DFT-r2SCAN gives an excess fluorine atom in a-WSi2 (average over structural models, each at its lowest-energy site) (remark: a most stable site has a host atom moved to another place, and a lower one may have been missed; a learned potential made the glass) a distance from F to the nearest host atom of 1.68 Å and a coordination number of F of 1.3.
DFT-r2SCAN gives an excess fluorine atom in a-Ta2N (average over structural models, each at its lowest-energy site) (remark: a most stable site has a host atom moved to another place, and a lower one may have been missed; a learned potential made the glass) a distance from F to the nearest host atom of 2.17 Å and a coordination number of F of 3.3.